AlPtCo₂ (Pmmm)
functional: DFT (PBEsol)
electronic DOS in a window of about ±0.2 eV centered on the Fermi energy: 1.163 states/eV per atom
mean Fermi velocity ⟨vF⟩: 2.340 10⁵ m/s
spin polarization near EF: -61.82 %
largest single-site spin moment (m_max): 1.111 μB
unscreened plasma energy averaged over polarisation directions: 4.833 eV
bulk resistivity × MFP, directional mean: 7.820 10⁻¹⁶ Ω m²

palladium (Fm-3m), at 20 GPa
functional: DFT (PBEsol)
electronic DOS in a window of about ±0.2 eV centered on the Fermi energy: 2.035 states/eV per atom
mean Fermi velocity ⟨vF⟩: 3.128 10⁵ m/s
unscreened plasma energy averaged over polarisation directions: 7.812 eV
bulk resistivity × MFP, directional mean: 3.909 10⁻¹⁶ Ω m²
measured: Pd (Fm-3m) at ambient pressure: plasma energy 6.5 eV (crystalline, Drude range up to 0.16 eV, damping 0.16 eV, optical)

SnFe₂PbO₆ (P4/mmm)
functional: DFT-LDA
electronic DOS in a window of about ±0.2 eV centered on the Fermi energy: 0.388 states/eV per atom
spin polarization near EF: 3.60 %
largest single-site spin moment (m_max): 2.848 μB

MoTiN₂ (P-6m2)
functional: DFT (PBEsol)
electronic DOS in a window of about ±0.2 eV centered on the Fermi energy: 0.346 states/eV per atom
mean Fermi velocity ⟨vF⟩: 2.081 10⁵ m/s